Calculated properties

At the r²SCAN level, a Ne$_{i}$ center in Ti$_2$GeSi$_3$ in Pmmn shows an interstitial neon binding energy of -6.81 eV, a ΔV on adding one Ne atom of 25.6 Å3 and a change in the cell's net magnetic moment due to a single neon interstitial of 0.00 μB. At the a search for surface states (r2SCAN) level, scheelite-type lead molybdate (remark: may differ on a face or cut of like energy) shows a calculated band gap narrowing due to unoccupied surface states of 0.07 eV, a calculated energy by which filled surface states extend into the bandgap of 0.06 eV and a calculated combined extension of occupied and unoccupied surface states into the gap of 0.13 eV. According to r²SCAN, an O$_{i}$ center in NiZr$_6$Sb$_2$ in P$\bar{6}$2m has an interstitial oxygen binding energy of 4.52 eV, a ΔV on adding one O atom of 9.1 Å3 and a change in the cell's net magnetic moment due to a single oxygen interstitial of 0.00 μB. At the r²SCAN level, CoFe$_6$Si in R3m shows a volume of 11.3 Å3/atom.